Simulation summary

1. scheelite-type HfGeO4, (001) slab, 5.2 Å thick film: HSE06@PBE EA 3.4 eV
2. InAlO3 in R-3c: MACE-MPA-0 (machine-learned potential) formation energy per atom -2.4 eV per atom
3. MgZn2S3 in P3m1, (11-20) surface, 3.9 Å film: SevenNet-l3i5 (machine-learned potential) surface formation energy 0.4 J/m2
4. hexagonal La2O2S in P-3m1, (10-11) surface, 6.2 Å film: PBE0@PBE calculated direct gap E_g,dir 5.199 eV
5. CV2 in P-3m1: PBEsol density of states within about 0.2 eV of the Fermi energy 0.549 states/eV per atom, mean Fermi speed 2.136 10⁵ m/s
6. GaAl in R-3m, (10-10) surface, 10.0 Å film: PBEsol average distance from each atom to its closest neighbor 2.775 Å, film thickness (nucleus to nucleus) 8.822 Å, shortest interatomic distance d_min 2.738 Å
7. AlGa3P3Sb in No. 25: GFN1-xTB (tight binding) bulk modulus K 67 GPa
8. ZrS2, neutral S vacancy in a sheet, 36-atom cell: PBEsol (remark: doubtful) net spin magnetization integrated over the cell 0.472 μB, maximum local spin moment 0.030 μB
9. ScInO3 in C2/m, (100) surface, 5.8 Å film: PBEsol EA 4.0 eV
10. 4H-Ge in P63/mmc, neutral Ge vacancy (site 2 of 2), 72-atom cell, from the pure elements: Tersoff (force field) defect formation energy 3.6 eV
11. Nb3Ta3As5P in No. 8: PET-OMat-S (machine-learned potential) bulk modulus K 173 GPa
12. AgPAsI in No. 25, (110) slab, 11.0 Å thick film: r²SCAN (remark: doubtful: it includes the strain energy of another functional's geometry) surface formation energy -0.3 J/m2